| Formula | Space group | Theory | Result |
|---|---|---|---|
| tetragonal Rh₂FeSi | #123 | r²SCAN | mean atoms-in-molecules (AIM) charge on Rh -0.84 e; mean atoms-in-molecules (AIM) charge on Fe 0.60 e; mean atoms-in-molecules (AIM) charge on Si 1.09 e |
| orthorhombic Ca₂Bi₂O₇ | #74 | r²SCAN | mean atoms-in-molecules (AIM) charge on Ca 1.65 e; mean atoms-in-molecules (AIM) charge on Bi 2.63 e; mean atoms-in-molecules (AIM) charge on O -1.22 e |
| TiNb14Mo | Cmmm | r²SCAN | mean atoms-in-molecules (AIM) charge on Ti 0.93 e; mean atoms-in-molecules (AIM) charge on Nb -0.01 e; mean atoms-in-molecules (AIM) charge on Mo -0.85 e |
| monoclinic NdP₅O₁₄ (NdPP) | #14 | r²SCAN | mean atoms-in-molecules (AIM) charge on Nd 2.46 e; mean atoms-in-molecules (AIM) charge on P 3.88 e; mean atoms-in-molecules (AIM) charge on O -1.56 e |
| cubic ScTaRuRh | #216 | r²SCAN | mean atoms-in-molecules (AIM) charge on Sc 1.56 e; mean atoms-in-molecules (AIM) charge on Ta 1.14 e; mean atoms-in-molecules (AIM) charge on Ru -1.35 e; mean atoms-in-molecules (AIM) charge on Rh -1.35 e |
| La3Ge4 | Immm | r²SCAN | mean atoms-in-molecules (AIM) charge on La 1.33 e; mean atoms-in-molecules (AIM) charge on Ge -1.00 e |
| orthorhombic V₂FeNi₅ | #55 | r²SCAN | mean atoms-in-molecules (AIM) charge on V 1.09 e; mean atoms-in-molecules (AIM) charge on Fe -0.01 e; mean atoms-in-molecules (AIM) charge on Ni -0.44 e |
| tetragonal Zr₄IrAl | #97 | r²SCAN | mean atoms-in-molecules (AIM) charge on Zr 0.83 e; mean atoms-in-molecules (AIM) charge on Ir -2.84 e; mean atoms-in-molecules (AIM) charge on Al -0.48 e |